Relaxed structures from a DFT study of these cases:
- cleavage on the (0001) plane of HfS2 (P-3m1); 1T polytype
- the (0001) surface of HfS2 (P-3m1); 1T polytype, cut between atomic planes 3.00 Å apart, with S outermost on both sides

They can include metastable forms, forms that only their symmetry keeps from distorting, and reference structures, such as a clean host or a free molecule. Many lattices were held, and may come from another functional. Learned potentials proposed many of the starting structures, and made any amorphous part.

The crystal (HfS2), relaxed in r2SCAN+rVV10 with the lattice free:
{"group": "P-3m1", "cell": {"a": 3.628, "c": 5.874}, "sites": [["Hf", "1a", 0, 0, 0], ["S", "2d", "1/3", "2/3", 0.2446]]}

A slab (3 Hf and 6 S atoms), relaxed in r2SCAN+rVV10 with the first 3 atoms held:
9
Lattice="3.6278 0 0 1.8139 3.1418 0 0 0 27.1" pbc="T T F"
S 1.814 1.049 12.124
Hf 3.628 0.002 13.561
S 3.628 2.096 14.998
S 1.808 1.054 6.234
Hf 3.622 0.007 7.671
S 3.622 2.101 9.109
S 1.808 1.044 18.013
Hf 5.436 3.138 19.45
S 3.622 2.091 20.887

The crystal (HfS2), relaxed in rev-vdW-DF2 with the lattice free:
{"group": "P-3m1", "cell": {"a": 3.619, "c": 5.846}, "sites": [["Hf", "1a", 0, 0, 0], ["S", "2d", "1/3", "2/3", 0.2488]]}

The crystal (HfS2), relaxed in optB88-vdW with the lattice free:
{"group": "P-3m1", "cell": {"a": 3.64, "c": 5.887}, "sites": [["Hf", "1a", 0, 0, 0], ["S", "2d", "1/3", "2/3", 0.2465]]}

A slab (6 Hf and 12 S atoms), relaxed in r2SCAN+rVV10 with the first 6 atoms held:
18
Lattice="3.6278 0 0 0 6.2836 0 0 0 27.1" pbc="T T F"
S 1.814 1.047 12.124
S 0 4.189 12.124
Hf 0 0 13.561
Hf 1.814 3.141 13.561
S 0 2.094 14.998
S 1.814 5.236 14.998
S 1.818 1.041 6.234
S 0.004 4.183 6.234
Hf 1.818 3.136 7.671
Hf 0.004 6.278 7.671
S 0.004 2.089 9.108
S 1.818 5.23 9.108
S 1.809 1.053 18.013
S 3.623 4.194 18.013
Hf 3.623 0.005 19.451
Hf 1.809 3.147 19.451
S 3.623 2.1 20.888
S 1.809 5.242 20.888
